DFT results

## NaLaPb2O6 (space group I-42m, no. 121), with the lattice vectors of NaLaTi2O6
mBJ results
directionally averaged hole effective mass (harmonic mean): 0.578 mₑ

## Sn2F3I (space group Cmcm, no. 63), uniaxial [100] strain of +1%, laterally clamped
PBEsol results
directionally averaged hole effective mass (harmonic mean): 0.592 mₑ
E(ε) − E(0): 0.315 meV/atom
applied uniaxial stress (σ > 0 for tension): 0.711 GPa

## Ca2Bi2Se5 (space group P-3m1, no. 164), with the lattice vectors of Pb2Bi2Se5
r2SCAN+rVV10 results
directionally averaged hole effective mass (harmonic mean): 0.709 mₑ

## ordered W0.75Mo0.25Se2 (space group Pmm2, no. 25), biaxially strained by +3% in the (010) plane
PBE results
directionally averaged hole effective mass (harmonic mean): 0.716 mₑ

## o-silicon diphosphide (space group Pbam, no. 55), [010]–[001] shear strain: +4.5%
r2SCAN+D3(BJ) results
directionally averaged hole effective mass (harmonic mean): 0.685 mₑ
E(ε) − E(0): 0.634 meV/atom
tangential stress: 0.185 GPa

## B5N2P3 (space group Imm2, no. 44)
GFN1-xTB (tight binding) results
directionally averaged hole effective mass (harmonic mean): 0.359 mₑ
G_VRH: 181.7 GPa
Young's modulus (Voigt–Reuss–Hill average): 427.7 GPa

## ordered CdS0.5Se0.5 (space group Cm, no. 8), [100]–[010] shear strain: +3%
r2SCAN results
directionally averaged hole effective mass (harmonic mean): 0.339 mₑ
E(ε) − E(0): 1.086 meV/atom
tangential stress: 0.424 GPa

## ordered Zr0.75Hf0.25O2 (space group Pmm2, no. 25), uniaxial strain ∥ [100]: -1.5%
PBEsol results
remark: doubtful
directionally averaged hole effective mass (harmonic mean): 1.176 mₑ

## Al2AsSb (space group P3m1)
PBE results
remark: doubtful: the gap is so narrow that the bands may be inverted
directionally averaged hole effective mass (harmonic mean): 0.201 mₑ

## LaY5Al2O12 (space group Cm), +1.12% shear strain between [001] and [010]
r2SCAN results
remark: doubtful
directionally averaged hole effective mass (harmonic mean): 1.979 mₑ

## ScInGa2O6 (space group R3, no. 146)
rSCAN results
remark: doubtful
directionally averaged hole effective mass (harmonic mean): 1.887 mₑ

## h-boron nitride (space group P63/mmc, no. 194)
r2SCAN results
remark: doubtful
directionally averaged hole effective mass (harmonic mean): 0.996 mₑ

## Ti2Si3C5 (space group P3m1)
PBE results
remark: doubtful
directionally averaged hole effective mass (harmonic mean): 0.899 mₑ

## ordered Cs0.5Rb0.5GeI3 (space group P4/mmm, no. 123)
PBE results
directionally averaged hole effective mass (harmonic mean): 0.035 mₑ

## Sc2AlN3 (space group R3, no. 146), with the lattice vectors of In2AlN3
LDA results
directionally averaged hole effective mass (harmonic mean): 2.868 mₑ

## Mg2Zn4S5Se (space group P3m1, no. 156)
PBE results
directionally averaged hole effective mass (harmonic mean): 0.649 mₑ

## Zr2PtNiGe2 (space group P-4m2, no. 115)
r2SCAN+rVV10 results
directionally averaged hole effective mass (harmonic mean): 0.456 mₑ

## GeHf2O6 (space group C222, no. 21), +2% equibiaxial strain in (100), other strain components zero
PW91 results
remark: doubtful
directionally averaged hole effective mass (harmonic mean): 2.886 mₑ

## ordered W0.5Mo0.5S0.75Se1.25 (space group P3m1, no. 156), biaxially strained by +0.75% in the (0001) plane
GFN1-xTB (tight binding) results
directionally averaged hole effective mass (harmonic mean): 0.812 mₑ
E(ε) − E(0): 1.208 meV/atom
average in-plane stress (tensile positive): 1.375 GPa

## Mg3Cd3Zn2S8 (space group C2/m), at 3 GPa
vdW-DF-cx results
directionally averaged hole effective mass (harmonic mean): 0.526 mₑ

## ScGa2AlS6 (space group R3)
WC results
directionally averaged hole effective mass (harmonic mean): 0.957 mₑ

## ordered Mg0.25Cd0.25Zn0.5Te (space group Cm, no. 8), +2.25% equibiaxial strain in (001), other strain components zero
PBE+D3(BJ) results
directionally averaged hole effective mass (harmonic mean): 0.237 mₑ
E(ε) − E(0): 9.552 meV/atom
average in-plane stress (tensile positive): 2.111 GPa

## Sn3N4 (space group I-43d)
r2SCAN results
remark: doubtful
directionally averaged hole effective mass (harmonic mean): 1.276 mₑ

## Sr2MnO4 (space group I4/mmm), +2% uniaxial strain along [110]
r2SCAN results
directionally averaged hole effective mass (harmonic mean): 2.377 mₑ
largest local magnetic moment (spin contribution): 2.745 μB
E(ε) − E(0): 3.410 meV/atom
applied uniaxial stress (σ > 0 for tension): 4.479 GPa
experiment: unstrained Sr2MnO4 (K2NiF4 type, I4/mmm): ordered moment = 2.42 μB (for Mn, along c, neutron diffraction)

## Hf3N2O3 (space group Cmcm, no. 63), uniaxial strain ∥ [100]: -2.25%
vdW-DF-cx results
directionally averaged hole effective mass (harmonic mean): 0.840 mₑ

## Mg3CdZn2O6 (space group P3m1, no. 156)
PBEsol results
directionally averaged hole effective mass (harmonic mean): 1.194 mₑ

## CsSbP2O8 (space group P-3)
r2SCAN results
directionally averaged hole effective mass (harmonic mean): 2.423 mₑ

## Mg2Cd3HgTe6 (space group Cm, no. 8)
LDA results
directionally averaged hole effective mass (harmonic mean): 0.184 mₑ

## Mg3SeTe2 (space group I-4m2, no. 119)
PBEsol results
directionally averaged hole effective mass (harmonic mean): 0.429 mₑ
G_VRH: 12.53 GPa
Young's modulus (Voigt–Reuss–Hill average): 34.01 GPa
C11: 61.30 GPa
C12: 24.90 GPa

## Sc3Zn2InO8 (space group Cm, no. 8), +1.5% equibiaxial strain in (010), other strain components zero
PBE results
directionally averaged hole effective mass (harmonic mean): 1.003 mₑ
E(ε) − E(0): 4.994 meV/atom
average in-plane stress (tensile positive): 4.379 GPa

## ordered Sn0.5Ge1.5SiN4 (space group Pm, no. 6), [001]–[010] shear strain: +4.5%
PBE results
remark: doubtful
directionally averaged hole effective mass (harmonic mean): 1.471 mₑ

## ordered Ge0.25Si0.75O2 (space group P2/m, no. 10)
PW91 results
directionally averaged hole effective mass (harmonic mean): 1.299 mₑ